{"formula": "Sc4GaGeO", "sg": "Cmcm, #63", "xc": "r²SCAN", "Ge quadrupolar coupling constant CQ (absolute value) [MHz]": 18.6, "highest nuclear quadrupole resonance frequency of germanium [MHz]": 3.09, "principal component of the electric field gradient at the oxygen site [×10²¹ V/m²]": 3.80, "asymmetry parameter η of the O EFG tensor": 0.01, "O quadrupolar coupling constant CQ (absolute value) [MHz]": 2.35, "highest nuclear quadrupole resonance frequency of oxygen [MHz]": 0.706}
{"formula": "Li2Ag2TiS4", "sg": "I-42m, #121", "xc": "r²SCAN", "conduction-band effective mass [m_0]": 2.30}